Calculated properties

Task: estimate the result of a mean-field microkinetic model on RPBE//rev-vdW-DF2 (worse than guessing on published processes) for the thermal ALD recipe for CoSi2 on CoSi2(110) (Co/Si termination, pulse 1: CpCo(CO)2, pulse 2: SiH4, pulse 3: H2) (doses: 10 Pa for 2 s then 100 Pa for 10 s then 100 Pa for 10 s, with 5 s purges) (remark: this model missed its lab check; the precursor already loosens a ligand as it lands; the model has no sink for the precursor's carbon, so any that stays limits growth; self-limited growth).
Answer: net Co GPC at 400 °C 1.7 atoms/nm² and net Si GPC at 400 °C 3.5 atoms/nm²

Task: estimate the result of a mean-field microkinetic model on rev-vdW-DF2 (worse than guessing on published processes) for (0001)-oriented Co coated with Co by thermal ALD (Co(EtCp)2, then HCHO) (doses: 10 Pa for 2 s then 100 Pa for 10 s, with 5 s purges) (remark: this model missed its lab check; may miss an oxide, with no Hubbard U; the model has no sink for the precursor's carbon, so any that stays limits growth; saturation is unsure, as dense layers rebuild the surface; no growth of Co, with solid C favoured; that may be false, as this functional puts deposition too far uphill).
Answer: net Co GPC at 100 °C 0.00 atoms/nm², net Co GPC at 300 °C 0.00 atoms/nm² and net Co GPC at 400 °C 0.00 atoms/nm²

Task: estimate the result of a mean-field microkinetic model on optB88-vdW//rev-vdW-DF2 (worse than guessing on published processes) for the Co(iPr-DAD)2/AlI3/H2 thermal ALD process for CoAl on Al/Co-terminated CoAl(110) (doses: 10 Pa for 2 s then 100 Pa for 10 s then 100 Pa for 10 s, with 5 s purges, iPr-dad: 1,4-diisopropyl-1,4-diazabutadiene) (remark: this model missed its lab check; the model has no sink for the precursor's carbon, so any that stays limits growth; no growth of CoAl, with solid AlN favoured; that may be false, as this functional puts deposition too far uphill).
Answer: net Co GPC at 200 °C 0.045 atoms/nm²